Simulation summary

Within PBEsol+DMFT, CaNiO (space group P42/mmc) is found to have a largest paramagnetic-state d-shell local moment at long times of 0.000 μB and a largest instantaneous d-shell moment m_inst of 0.842 μB.
Within PBEsol+SOC, germanium-site manganese (Mn_{Ge}) in GeAs₂Te₄ (space group R3̄m) (1 in 4) is found to have a cell spin magnetic moment of 4.993 μB, a maximum local spin moment of 4.023 μB and a maximum magnitude of the site-projected orbital moment of 0.040 μB.
Sulfur-site antimony (Sb_{S}) (4-fold site) in Ba₂Cu₃VS₆ (space group C2/c) (1 in 12) was studied in r2SCAN, where its cell parameter a equals 15.38 angstrom, its length of lattice vector b equals 9.013 angstrom, its c lattice constant equals 10.86 angstrom, its ⟨dNN⟩ (dopant site, 4-fold coordination) equals 2.572 angstrom and its relative change in volume per atom equals 2.580 %.
Ga substituting for Zn (site 2 of 2) in MgRh5Zn4 (space group P4/mmm) (1 in 16) was studied in PBEsol (remark: doubtful: the average over energy may be far from the value at the Fermi level itself, and can even change the other way), where its average DOS within approximately ±0.4 eV of the Fermi level equals 0.799 states/eV per atom.
Ca2RhF8 (space group C2/m) was studied in PBEsol, where its net magnetic moment μ equals 0.1 μB per atom.
Within HSE06, HfTi₃C₂As₂ (112̄0) (space group P3m1) (6.4 Å film) (remark: doubtful: it includes the strain energy of another functional's geometry) is found to have a γ_surf of 2.1 J/m^2.
Within LDA, boron-site fluorine (F_{B}) in V₃B₂ (space group P4/mbm) (1 in 12) (remark: doubtful: it includes the strain energy of another functional's geometry) is found to have an energy of substitution of 0.8 eV.
Ga₃N₂P (112̄0) (space group P3m1) (5.1 Å film) was studied in r2SCAN, where its theoretical minimum direct energy gap equals 1.408 eV.
Within PET-MAD-S 1.6 (machine-learned potential), Ti₂NbRu₆Al₃ (space group P3̄m1) is found to have a compression modulus of 201 GPa.
Au₅Cu₄ (001) (space group I4/mmm) (7.3 Å film) was studied in PBEsol, where its γ_surf equals 1.4 J/m^2.
Cu2ZnAlTe4 (space group I-42m) was studied in HISS, where its average DOS within approximately ±0.4 eV of the Fermi level equals 0.386 states/eV per atom.
Within v2-sregTM, Hf₄C₂AsSe (112̄0) (space group P6̄m2) (8.5 Å film) is found to have an average DOS within approximately ±0.2 eV of the Fermi level of 0.471 states/eV per atom.
YCu₃Ga₂ (space group Cmmm) was studied in r2SCAN+SOC, where its average DOS within approximately ±0.4 eV of the Fermi level equals 0.350 states/eV per atom.
Within r2SCAN, Ni₇Zn₃ (010) (space group C2/m) (7.2 Å film) is found to have an average DOS within approximately ±0.2 eV of the Fermi level of 0.773 states/eV per atom, a spin polarisation in the vicinity of the Fermi level of -51.65 % and a maximum local spin moment of 0.840 μB.
Within rev-vdW-DF2, Ba₂Au₃InGa₄ (space group P4̄m2) is found to have an average DOS within approximately ±0.4 eV of the Fermi level of 0.502 states/eV per atom.
Sr3GeO5 (space group I4/mcm) was studied in HSE06, where its theoretical largest eigenvalue gap in the neighborhood of the Fermi level equals 4.402 eV and its theoretical energy gap between occupied and unoccupied states equals 4.402 eV.